Computed values

Calculations on Cu at infinite dilution in Y₅In₂Bi₂ [Cmce] with r2SCAN+rVV10 (remark: it replaces In; with a chemical potential of -1.31 eV for the replaced atom) yield a solution energy relative to the elemental solute of 0.08 eV.